DFT results

Formula	Symmetry	Theory	Result
Fr2RaNb2O7	C2/m	r²SCAN	electron mass (along a) 0.58 m_e; electron mass (along b) 1.1 m_e
CsCuF6	R-3m	r²SCAN	electron mass (in the ab plane) 3.4 m_e; electron mass (along c) 11 m_e
ScCoPtSn	F-43m, #216	r²SCAN	states at the Fermi level per eV per atom of its element (Sc 3d) 0.35; states at the Fermi level per eV per atom of its element (Co 3d) 0.081; states at the Fermi level per eV per atom of its element (Pt 5d) 0.16; states at the Fermi level per eV per atom of its element (Sn 5s) 0.014; states at the Fermi level per eV per atom of its element (Sn 5p) 0.14
Mg3IrPt2In3	P-62m, #189	r²SCAN	interband ε2 (3 eV) 8.5; interband ε2 (5 eV) 6.6